Simulation summary

* Li3SbNi2O6 (C2/m), (010) surface, 13.4 Å film: PBEsol+DMFT largest long-lived d-shell local moment in the paramagnetic state 1.883 μB, maximum equal-time d-shell moment 1.915 μB